Ag3Al4 [R-3m] / r2SCAN+D4 / hyperbolic bandwidth 0.00 eV / C* (CIE L*C*h) 0.0 / lightness L* 91 / CIELAB a* 0.00 / CIELAB yellow-blue coordinate b* 0.0 / minimum plasma energy over polarizations 5.86 eV
Zr5Si2Bi [I4/mcm] / r2SCAN meta-GGA / hyperbolic bandwidth 0.00 eV / C* (CIE L*C*h) 3 / lightness L* 73.2 / CIELAB a* -1 / CIELAB yellow-blue coordinate b* 3 / minimum plasma energy over polarizations 2.30 eV
AgAl2Li2 [R-3m] / r2SCAN meta-GGA / hyperbolic bandwidth 0.00 eV / C* (CIE L*C*h) 2 / lightness L* 80 / CIELAB a* -2 / CIELAB yellow-blue coordinate b* 1 / minimum plasma energy over polarizations 5.73 eV
Ir8Sr3Y [P-4m2] / r2SCAN meta-GGA / hyperbolic bandwidth 0.00 eV / C* (CIE L*C*h) 4 / lightness L* 86 / CIELAB a* -1 / CIELAB yellow-blue coordinate b* 4 / minimum plasma energy over polarizations 2.11 eV
Ta3W5 [Im-3m] / r2SCAN meta-GGA / hyperbolic bandwidth 0.00 eV / C* (CIE L*C*h) 4 / lightness L* 77 / CIELAB a* 3 / CIELAB yellow-blue coordinate b* 1 / minimum plasma energy over polarizations 7.30 eV
BaO6Sb3 [R-3] / r2SCAN meta-GGA / hyperbolic bandwidth 0.00 eV / C* (CIE L*C*h) 5 / lightness L* 40 / CIELAB a* 5 / CIELAB yellow-blue coordinate b* -1.3 / flat-surface solar absorptance 84 %
Ta2W5 [R-3m] / r2SCAN meta-GGA / hyperbolic bandwidth 0.00 eV / C* (CIE L*C*h) 4 / lightness L* 79.4 / CIELAB a* 1 / CIELAB yellow-blue coordinate b* 3 / minimum plasma energy over polarizations 5.83 eV
CFe6Ga2 [P4/mmm] / r2SCAN meta-GGA / hyperbolic bandwidth 0.00 eV / C* (CIE L*C*h) 4 / lightness L* 76 / CIELAB a* 2 / CIELAB yellow-blue coordinate b* 3 / minimum plasma energy over polarizations 1.78 eV
CTa2Ti [Cmmm] / r2SCAN meta-GGA / hyperbolic bandwidth 0.00 eV / C* (CIE L*C*h) 4 / lightness L* 77.1 / CIELAB a* 3 / CIELAB yellow-blue coordinate b* -2 / minimum plasma energy over polarizations 2.99 eV
Fe8Ir [I4/mmm] / r2SCAN meta-GGA / hyperbolic bandwidth 0.00 eV / C* (CIE L*C*h) 3 / lightness L* 78 / CIELAB a* 0.00 / CIELAB yellow-blue coordinate b* 3 / minimum plasma energy over polarizations 5.14 eV
CSe4Y5 [R-3m] / r2SCAN meta-GGA / hyperbolic bandwidth 0.00 eV / C* (CIE L*C*h) 2 / lightness L* 53 / CIELAB a* -1 / CIELAB yellow-blue coordinate b* 1 / minimum plasma energy over polarizations 3.47 eV
Ag2CuSbSe4 [I-4] / r2SCAN meta-GGA / hyperbolic bandwidth 0.00 eV / C* (CIE L*C*h) 8 / lightness L* 59 / CIELAB a* 2 / CIELAB yellow-blue coordinate b* -8 / flat-surface solar absorptance 68 %
Sc5Zr5Ga6 [Amm2] / r2SCAN meta-GGA / hyperbolic bandwidth 0.00 eV / C* (CIE L*C*h) 10 / lightness L* 78 / CIELAB a* -1 / CIELAB yellow-blue coordinate b* 10 / minimum plasma energy over polarizations 1.37 eV
Y12Co6Cu [Im-3] / r2SCAN meta-GGA / hyperbolic bandwidth 0.00 eV / C* (CIE L*C*h) 3 / lightness L* 77 / CIELAB a* 0.00 / CIELAB yellow-blue coordinate b* -3 / minimum plasma energy over polarizations 1.47 eV
Cu2Sc [I4/mmm] / r2SCAN meta-GGA / hyperbolic bandwidth 0.00 eV / C* (CIE L*C*h) 7 / lightness L* 72 / CIELAB a* 2 / CIELAB yellow-blue coordinate b* -7 / minimum plasma energy over polarizations 4.11 eV
Al16Pt3Sc4 [P4/mmm] / r2SCAN meta-GGA / hyperbolic bandwidth 0.00 eV / C* (CIE L*C*h) 2 / lightness L* 80 / CIELAB a* -1 / CIELAB yellow-blue coordinate b* 1 / minimum plasma energy over polarizations 2.19 eV
Hf2Zn [I4/mmm] / r2SCAN meta-GGA / hyperbolic bandwidth 0.00 eV / C* (CIE L*C*h) 3 / lightness L* 77 / CIELAB a* 0.00 / CIELAB yellow-blue coordinate b* -3 / minimum plasma energy over polarizations 3.30 eV
Fe5Al4Si [P4/mmm] / r2SCAN meta-GGA / hyperbolic bandwidth 0.00 eV / C* (CIE L*C*h) 5 / lightness L* 75 / CIELAB a* 0.00 / CIELAB yellow-blue coordinate b* 5.2 / minimum plasma energy over polarizations 2.51 eV
FeGeNb [P-62m] / r2SCAN+rVV10 / hyperbolic bandwidth 0.00 eV / C* (CIE L*C*h) 4 / lightness L* 78 / CIELAB a* 1 / CIELAB yellow-blue coordinate b* 4 / minimum plasma energy over polarizations 1.42 eV
LaTe3 [Cmcm] / r2SCAN meta-GGA / hyperbolic bandwidth 1.93 eV / C* (CIE L*C*h) 26 / lightness L* 73 / CIELAB a* 14 / CIELAB yellow-blue coordinate b* 22 / minimum plasma energy over polarizations 0.65 eV
GaGeTi [Cmcm] / r2SCAN+rVV10 / hyperbolic bandwidth 0.00 eV / C* (CIE L*C*h) 3 / lightness L* 78 / CIELAB a* -3 / CIELAB yellow-blue coordinate b* 2 / minimum plasma energy over polarizations 3.96 eV
β1-Ni3Si / r2SCAN meta-GGA / hyperbolic bandwidth 0.00 eV / C* (CIE L*C*h) 6 / lightness L* 86 / CIELAB a* -2 / CIELAB yellow-blue coordinate b* 5 / minimum plasma energy over polarizations 1.99 eV
CuLaSi [P6_3/mmc] / r2SCAN meta-GGA / hyperbolic bandwidth 0.00 eV / C* (CIE L*C*h) 4 / lightness L* 70 / CIELAB a* 4 / CIELAB yellow-blue coordinate b* 0.0 / minimum plasma energy over polarizations 1.40 eV
Rh3Se8 [R-3] / r2SCAN meta-GGA / hyperbolic bandwidth 0.23 eV / C* (CIE L*C*h) 4 / lightness L* 74.5 / CIELAB a* -4 / CIELAB yellow-blue coordinate b* 1 / minimum plasma energy over polarizations 1.07 eV
Sr4Rh [Cmce] / r2SCAN meta-GGA / hyperbolic bandwidth 0.00 eV / C* (CIE L*C*h) 5 / lightness L* 77 / CIELAB a* 1 / CIELAB yellow-blue coordinate b* 5 / minimum plasma energy over polarizations 2.50 eV
Al2B6Sc [P6/mmm] / r2SCAN meta-GGA / hyperbolic bandwidth 0.29 eV / C* (CIE L*C*h) 9 / lightness L* 74 / CIELAB a* 0.00 / CIELAB yellow-blue coordinate b* 9 / minimum plasma energy over polarizations 4.06 eV
SbTb [Pm-3m] / r2SCAN meta-GGA / hyperbolic bandwidth 0.00 eV / C* (CIE L*C*h) 8 / lightness L* 68 / CIELAB a* -6 / CIELAB yellow-blue coordinate b* -6 / minimum plasma energy over polarizations 3.84 eV
Fe13Si2 [P-1] / r2SCAN meta-GGA / hyperbolic bandwidth 0.00 eV / C* (CIE L*C*h) 4 / lightness L* 78.2 / CIELAB a* 1 / CIELAB yellow-blue coordinate b* 4 / minimum plasma energy over polarizations 4.12 eV
GePdSc [P-62m] / r2SCAN meta-GGA / hyperbolic bandwidth 0.00 eV / C* (CIE L*C*h) 4 / lightness L* 73 / CIELAB a* 3 / CIELAB yellow-blue coordinate b* 2 / minimum plasma energy over polarizations 3.08 eV
Dy5In4Ni2 [Pbam] / r2SCAN+rVV10 / hyperbolic bandwidth 0.00 eV / C* (CIE L*C*h) 2 / lightness L* 76.7 / CIELAB a* 0.00 / CIELAB yellow-blue coordinate b* 2 / minimum plasma energy over polarizations 1.77 eV
τ-AlMn [P4/mmm] / r2SCAN meta-GGA / hyperbolic bandwidth 0.00 eV / C* (CIE L*C*h) 4 / lightness L* 76 / CIELAB a* 2 / CIELAB yellow-blue coordinate b* 4 / minimum plasma energy over polarizations 3.27 eV
Ti4Zn2O [Fd-3m] / r2SCAN meta-GGA / hyperbolic bandwidth 0.00 eV / C* (CIE L*C*h) 2 / lightness L* 78 / CIELAB a* -1 / CIELAB yellow-blue coordinate b* -1 / minimum plasma energy over polarizations 1.38 eV